According to GGA-PBEsol, the band of the bend of OH bonded to Ta (the 3rd highest in wavenumber of 3 such; one mode per cell) on amorphous Ta2O5 surface with 4.7 OH groups per nm² (1.3 nm² cell) (remark: such values missed their lab check in r2SCAN+rVV10; one small patch, and a learned potential made the glass; less sure, as it couples to atoms that were held) has a harmonic wavenumber of 501 cm-1.